First-principles data

Task: estimate the HSE06 ΔSCF on r2SCAN geometries result for amorphous Ga-Zn oxide (Ga:Zn = 1:2) (defect-free, quenched sample 3) (remark: such values missed their lab check; a learned potential made the glass).
Answer: Δ(ΔBE) vs. crystalline β-Ga₂O₃ (mean O 1s BE minus mean Ga 2p BE) -0.12 eV and shift of the mean ΔBE (O 1s − Zn 2p) from its value in crystalline ZnO -0.07 eV